r²SCAN-D4//ωB97X-D3(BJ) run on the gas-phase dissociative ionization e⁻ + PO2Cl → PO2 + Cl⁺ + 2 e⁻ (remark: not checked against measurements) finished: thermochemical threshold at 0 K = 16.46 eV
r²SCAN-D4/SMD//B3LYP-D4 run on the aqueous cleavage of the Ge-O bond of Ge(OH)2F-OSiH3 (a cluster model of SiGe's oxide) by HF with H3O⁺, 3 further explicit waters, etchant at 1 mol/L, its parts already together, associative path (remark: this method missed its lab check) finished: Gibbs free energy of association of the separated reactants into the reactant complex at 25 °C = 25.3 kJ/mol, free energy of intermediate 1 (adduct) at 25 °C with respect to the separated reactants = 9.0 kJ/mol, ΔG of the second intermediate vs. separated reactants (adduct, 25 °C) = -5.0 kJ/mol, third transition-state free energy at 25 °C for germanium–oxygen bond formation with hydrogen transfer, referenced to infinitely separated reactants = 24.8 kJ/mol, G_rel of the 3rd intermediate (adduct, T = 25 °C, zero at isolated reactants) = -7.9 kJ/mol, Gibbs free energy of the fourth transition state (2 H transfers) relative to the separated reactants at 25 °C = 1.9 kJ/mol
HSE06 run on Al2O3 on In-terminated InP(001), P atom (bonded to 4 In at 2.55 to 2.56 Å; 8.0 Å into the InP from the interface) in a stack (remark: one small model of the interface) finished: ground-state IAO charge of P = -0.32 e
rev-vdW-DF2 with HSE06 band edges run on alpha-quartz SiO2, Sc-for-Si substitution, using elemental reference phases for the atomic chemical potentials (remark: not converged with the cell's size; not checked against measurements) finished: formation energy with the Fermi level at midgap = 0.07 eV, thermodynamically stable charge state at E_F = E_VBM + E_g/2 = -1 e